La2MgO4 (I4/mmm) / r²SCAN + spin-orbit coupling / valence-band spin splitting 0.00 meV / spin-splitting parameter α of the valence band 0.00 eV Å / energy separation of the spin-split conduction bands 0.00 meV / spin-splitting coefficient α for conduction electrons 0.00 eV Å
K2TiH2F8 (P2_1/c) / r²SCAN + spin-orbit coupling / valence-band spin splitting 0.00 meV / spin-splitting parameter α of the valence band 0.00 eV Å / energy separation of the spin-split conduction bands 0.00 meV / spin-splitting coefficient α for conduction electrons 0.00 eV Å
C16H6Cl2N4 (P2_1/c) / r²SCAN + spin-orbit coupling / valence-band spin splitting 0.00 meV / spin-splitting parameter α of the valence band 0.00 eV Å / energy separation of the spin-split conduction bands 0.00 meV / spin-splitting coefficient α for conduction electrons 0.00 eV Å
SbOCl (antimony oxychloride) (P2_1/c) / r²SCAN + spin-orbit coupling / valence-band spin splitting 0.00 meV / spin-splitting parameter α of the valence band 0.00 eV Å / energy separation of the spin-split conduction bands 0.00 meV / spin-splitting coefficient α for conduction electrons 0.00 eV Å